SevenNet-0 (machine-learned potential) predicts that orthorhombic NiSi2Zr (space group Pmn2_1) has a volume of 14.4 Å³ per atom.

rVV10 gives triclinic C12H16NiO2Se8 (space group P-1) a volume of 13.3 Å³ per atom.

HSE12 gives monoclinic Ca5MgSTe5 (space group Cm) (+1.5% (100) biaxial strain) a calculated band gap of 2.64 eV.

rVV10 gives triclinic C4H5NO4Se (space group P-1) (+1.6% [010] uniaxial strain) a longest distance from O to its first shell of neighbours of 1.635 Å.

WC predicts that Cd3BN3 (space group P4/mmm) has a volume of 13.3 Å³ per atom.

AM05 gives cubic O6Pb2ScTa (space group Fm-3m) (P = 6 GPa) a mean electron effective mass of 0.26 electron masses.

PET-OMAD-S (machine-learned potential) gives Cd4ZnSTe4 (space group R3m) an elastic constant C44 of 13.12 GPa, a Poisson's ratio (Hill average) of 0.344, a longitudinal speed of sound in a polycrystal of 3.371 km/s, a transverse speed of sound in a polycrystal of 1.644 km/s and an elastic Debye temperature of 175.1 K.

rSCAN gives hexagonal CdGaHf4N2 (space group P-6m2) a density of states within about 0.2 eV of the Fermi level of 0.326 states/eV per atom.